Calculated properties

Compound & Space group & Functional & Result \\
\hline
CsRbPdBr$_{3}$Cl$_{3}$ & C2 & r2SCAN & mean nearest-neighbour distance of Cl 2.343 Å; mean nearest-neighbour distance of Br 2.486 Å \\
Rb2KAsCl3F3 & Fmm2 & r2SCAN & mean nearest-neighbour distance of Cl 2.621 Å \\